When interstitial silicon (Siᵢ) in Te-I is calculated with r2SCAN+rVV10, the distance from the Si atom to its nearest neighbour, Te (charge +2) is 2.53 Å, the distance from the Si atom to its nearest neighbour, Te (charge +1) is 2.45 Å and the distance from the Si atom to its nearest neighbour, Te (charge 0) is 2.48 Å.

We ran r²SCAN on C on O's site next to N on O's site in β-Ga2O3 (C2/m) (charge +3, at a 3-fold site of O, C1 symmetry, atom: the defect's C, with 1 N, 1 O and 1 Ga as neighbours) (remark: the structure may be metastable in r2SCAN) and found that its on-site force constant (stiffest axis, with all other atoms held) is 61.1 eV/Å², its on-site force constant (middle axis, with all other atoms held) is 33.7 eV/Å² and its on-site force constant (softest axis, with all other atoms held) is 12.6 eV/Å².

When a BaTiO₃(001) thin-film capacitor (polar tetragonal P4mm phase) with Ir-terminated IrAl(001) electrodes at zero bias (short circuit) (16 cation planes thick, ending in TiO2 below and BaO above, CsCl-type IrAl strained to fit the film, abrupt single-domain model) is calculated with PBEsol on r2SCAN+rVV10 geometries (remark: not checked against measurements; the electrode is strained by up to 6.2%; a band edge may be pinned at the Fermi level; carriers spilled into the film in r2SCAN+rVV10, so barriers and fields reflect a pinned band edge, not the interface), the difference between the polarities in the two interfaces' mean electron barrier (polarized up minus down) is 0.62 eV.

We ran r2SCAN+rVV10 on a full inhibitor layer of benzotriazole (bound by benzotriazole → C6H5N3*) on bare W(110) surface (A = 1.48 nm², θ = 2.0 molecules nm⁻²) (remark: sensitive to the site) and found that its work function is 3.67 eV.

When 6.25 cat.% Gd + 6.25 cat.% Ga co-doped tetragonal Hf₀.₅Zr₀.₅O₂ (P42/nmc) with compensating O vacancies on 3.12% of O sites (unstressed, disorder represented by a single Hf₁₄Zr₁₄Gd₂Ga₂O₆₂ quasirandom cell) is calculated with r2SCAN+rVV10 (remark: this method missed its lab check), the energy relative to the polar Pca21 phase is -22.1 meV per formula unit.

We ran r2SCAN with HSE06 band edges on an iron substitutional on copper (FeCu) in cuprite Cu₂O (atoms exchanged with reservoirs of the pure elements) (remark: not checked against measurements) and found that its formation energy with Fermi level in mid gap is 0.19 eV and its most stable charge with Fermi level in mid gap is 1 e.

When a rearranged variant of OH/a-InGaZnO₄ after 1.7 Cl-for-OH substitutions per nm² (A = 1.16 nm² per surface cell) is calculated with RPBE//r2SCAN+rVV10 (remark: one patch of a glass that a learned potential made), the shift of the vacuum level from the unmodified surface (against the potential deep in the slab) is 0.63 eV.

We ran r2SCAN+rVV10 on Pca2₁ Hf₀.₅Zr₀.₅O₂ with 6.25% Er on cation sites, compensated by vacancies on 1.56% of O sites ((001) growth plane, +2% biaxial strain, disorder represented by a single quasi-random Hf₁₅Zr₁₅Er₂O₆₃ supercell) and found that its volume per cation site is 34.79 Å³, its mean polar displacement of the anions from their fluorite sites is 0.253 Å and its mean in-plane stress (positive if tensile) is 8.1 GPa.

We ran PBE0-D3(BJ) on gaseous Ga(iPr-fmd) (iPr-fmd: N,N'-diisopropylformamidinato) and found that its Ga-N distance (centre to ligand) is 2.153 Å, its intrinsic atomic orbital charge on the central Ga is 0.30 e and its Bader charge on the central Ga is 0.65 e.

When gaseous GeH2(NMe3) (name: dihydrido(trimethylamine)germanium) is calculated with binary-encounter-Bethe (BEB) theory on Hartree-Fock orbitals with an ωB97M-V threshold (remark: not checked against measurements), the total electron-impact ionization cross section at 50 eV is 14.7 Å², the total electron-impact ionization cross section at 70 eV is 15.2 Å², the total electron-impact ionization cross section at 100 eV is 14.4 Å², the total electron-impact ionization cross section at 200 eV is 11.1 Å², the total electron-impact ionization cross section at 500 eV is 6.37 Å² and the total electron-impact ionization cross section at 1000 eV is 3.83 Å².

When vinyltrimethylsilane adsorbed on bare Cu(111) (undissociated, 1.14 molecules/nm²) is calculated with r2SCAN+rVV10, the net Bader charge on the adsorbate is -0.17 e and the work function change on adsorption is -0.99 eV.

When a freestanding 0.44-nm-thick (100)-oriented thin film of cubic RuSi (Pm-3m, #221) (atomic layers: 3, termination: Si on both faces) is calculated with PBEsol on rescaled r2SCAN geometries, the density of states at the Fermi level is 0.404 states/(eV atom).

We ran scalar-relativistic r2SCAN on an isolated system of one neutral chromium atom and one neutral gold atom (pair potential normalized to the Coulomb repulsion of the bare nuclei, lowest electronic state obtained) (remark: not checked against measurements) and found that its screening function (0.7 Å apart) is 0.0189, its screening function (0.8 Å apart) is 0.0125, its screening function (0.9 Å apart) is 0.00840, its screening function (1 Å apart) is 0.00576, its screening function (1.1 Å apart) is 0.00398 and its screening function (1.2 Å apart) is 0.00278.

When the gas-phase dissociation ScCl3(AsH3) → ScCl3 + AsH3 is calculated with CCSD(T)//ωB97X-D3(BJ) (remark: not checked against measurements), the bond dissociation energy at 0 K is 0.83 eV.

We ran r²SCAN on the O-site Cl dopant in amorphous InGaZnO (In/Ga/Zn = 2/1/1) (charge -1, as a chloride ion, with two electrons trapped near it, with Cl bonded to Zn at 2.46 Å, In at 2.51 Å, Zn at 2.67 Å, In at 2.68 Å) (remark: a learned potential made the glass; in a larger cell the conduction band may take its electrons) and found that its highest harmonic wavenumber of the defect's atoms, with the host held is 264 cm-1 and its Bader charge of that Cl is -0.66 e.

We ran scalar-relativistic Hartree-Fock on an isolated pair of neutral Pd and Xe atoms (lowest electronic state found, relative to the separate atoms) (remark: not checked against measurements) and found that its interaction energy (0.35 Å apart) is 9196.6 eV, its interaction energy (0.4 Å apart) is 6386.2 eV, its interaction energy (0.45 Å apart) is 4634.7 eV, its interaction energy (0.5 Å apart) is 3448.7 eV, its interaction energy (0.6 Å apart) is 1964.0 eV and its interaction energy (0.7 Å apart) is 1143.1 eV.

When the reaction [C5H6O2]H* + RuCp2 → [C5H6O2]Ru(C5H5)* + CpH (RuCp2 = bis(cyclopentadienyl)ruthenium) at a full inhibitor layer of acetylacetone (enol) (bound by Hacac → C5H7O2* + ½ H2; 2.5 per nm²) on bare Ru(0001) (1.57 nm² cell) is calculated with optB88-vdW//r2SCAN+rVV10 (remark: not checked against measurements), the transition-state energy (relative to the separated reactants) is 1.65 eV, the activation barrier (from the adsorbed state) is 2.60 eV, the reaction energy (from the separated reactants to the adsorbed products) is 0.74 eV and the reaction energy (from the separated reactants to the separated products) is 2.09 eV.

We ran CCSD(T)//ωB97X-D3(BJ) on the gas-phase dissociative ionization e⁻ + InMe2(GeH3) → InMe2 + GeH3⁺ + 2 e⁻ (remark: not checked against measurements) and found that its thermochemical threshold energy at 0 K is 10.62 eV.

When the reaction Hhfac → hfac* + H* (by O-H scission, opening one of the surface's Si-O bonds; Hhfac = hexafluoroacetylacetone (enol)) on amorphous SiO₂ with a methylated surface, used as a model of SiOCH, having 2.8 Si-CH₃ and 1.4 OH per square nanometer (1.45 nm² supercell, gas pressure 10 Pa) is calculated with transition-state theory on rev-vdW-DF2//r2SCAN+rVV10 (remark: this method missed its lab check on sticking probabilities; one patch of a glass that a learned potential made; the slab may have a lower form; with estimated vibrations), the log10 of the rate constant of the reaction from the adsorbed state in s⁻¹ (250 °C) is -4.2.

When an oxygen substitutional on carbon (OC) in 4H-SiC (P6₃mc, #186) (4H structure, neutral O_C(h), off-center configuration) is calculated with r²SCAN (remark: rough, as a distortion around the defect is nearly unstable), the on-site force constant of O (softest direction) is 6.1 eV/Å², the on-site force constant of O (intermediate direction) is 11.6 eV/Å² and the on-site force constant of O (stiffest direction) is 25.6 eV/Å².

We ran r2SCAN+rVV10 on Be-substituted wurtzite ZnO (25% cation-site substitution) ((0001) growth plane, +1% biaxial strain, disorder represented by a single quasi-random Zn₃₆Be₁₂O₄₈ supercell) and found that its mean Bader charge of Zn is 1.29 e, its mean Bader charge of Be is 1.76 e and its mean Bader charge of O is -1.41 e.

When the etch step (*Si)2SiBr2 + Br(g) → (*Si)SiBr3 + *Si• (Br• breaking the Si-Si back bond; once the site has reacted with 1 HBr) on H-terminated Si(111) with one H per top-layer Si atom (A = 1.15 nm² per surface cell) is calculated with rev-vdW-DF2//r2SCAN+rVV10 (remark: not checked against measurements; without the halogen atom's spin-orbit coupling), the adsorption energy before reaction (negative if bound) is -0.57 eV.

When the reaction O-H* + HfCl4 → O-HfCl3* + HCl at a full inhibitor layer of (dimethylamino)trimethylsilane (bound by SiMe3(NMe2) + H* → SiC3H9* + C2H7N; 2.7 per nm²) on model native oxide of Mo: a-MoO₃, 4.1 OH nm⁻² (1.46 nm² supercell, gas pressure 10 Pa) is calculated with transition-state theory on ωB97M-V//r2SCAN+rVV10 (remark: not checked against measurements; a surface atom is drawn up, over an unknown barrier; from a constrained structure, not a true saddle; one patch of a glass that a learned potential made; the products lie above the transition state; with estimated vibrations), the log10 of the net rate per site in s⁻¹, ignoring competing reactions (150 °C) is 2.6, the log10 of the net rate per site in s⁻¹, ignoring competing reactions (250 °C) is 2.6 and the log10 of the net rate per site in s⁻¹, ignoring competing reactions (350 °C) is 2.5.

We ran transition-state theory on RPBE with r2SCAN+rVV10's prefactor on Cu on Mo(110)-supported pseudomorphic bilayer Ag (one adatom) (remark: not checked against measurements; probably depends on the cell's size; the added element's arrangement is assumed; only a scale, as the barrier is under 3 kT) and found that its rate per path of hopping in the easiest direction (400 °C) is 1.9e+11 s⁻¹.